First-principles data

## Mg3As2 (No. 224)
PBE+D3(BJ) results
theoretical band gap: 0.68 eV
measured: Mg3As2 (cubic, Ia-3): band gap = 2.6 eV

## W2Ta2GeSi7 (No. 6), m/n superlattice, m = 2, n = 2
PBEsol results
theoretical band gap: 0.00 eV

## Ge2Sb2S5, 2D sheet
PBE0@PBE results
theoretical band gap: 1.51 eV

## NaBiTeSe (P3m1), 4 + 4 superlattice
PBE results
theoretical band gap: 0.73 eV